Computed values

crystal; symmetry; case; functional; remark; defect formation energy [eV]
molybdenum silicide (MoSi); P4/nmm; neutral Si vacancy (V_Si), 32-atom host supercell, Mo-rich regime; HSE06; doubtful: it includes the strain energy of another functional's geometry; 2.5